HSE run on silver manganese oxide (AgMnO2) in C2/m, biaxially strained by +2% in the (100) plane (remark: not the ground state) finished: magnetic moment per atom = 1.00 μ_B/atom